Simulation summary

NiCo₂Mo [I4/mmm] | DFT-PBEsol | V/N 11.2 Å³/atom